| Formula | Symmetry | System | Theory | Remark | E$_{surf}$ [J/m²] |
|---|---|---|---|---|---|
| (1 0 0)-oriented NbRbFr$_{2}$Te$_{4}$ surface | I$\bar{4}$2m | 18.4 Å thick | r2SCAN+SOC | doubtful: it includes the strain energy of another functional's geometry | 0.1 |
| (1 0 1)-oriented MnHf$_{2}$B$_{2}$ surface | P4/mbm | 7.3 Å thick | DFT-PBEsol | - | 3.4 |
| (0 1 0)-oriented Cd$_{3}$S$_{2}$Te surface | Imm2 | 12.8 Å thick | DFT-r2SCAN | - | 0.5 |
| (1 0 0)-oriented Cd$_{2}$OSe surface | Cmc2$_{1}$ | 5.6 Å thick | DFT-r2SCAN | - | 0.6 |
| KN3 | R-3m | (11-20) surface, 8.3 Å film | DFT-HSE06 | - | 0.2 |
| (0 1 0)-oriented Sn$_{5}$PbTe$_{6}$ surface | C2/m | 6.7 Å thick | SCAN+rVV10 | doubtful: it includes the strain energy of another functional's geometry | 0.6 |
| (1 1 0)-oriented BiAu$_{3}$Mg$_{2}$ surface | P4/mmm | 7.1 Å thick | PET-OMat-S (machine-learned potential) | - | 0.6 |
| (0 1 0)-oriented Rh$_{5}$RuY$_{6}$ surface | Cmmm | 14.3 Å thick | DFT-HSE06 | doubtful: it includes the strain energy of another functional's geometry | 1.4 |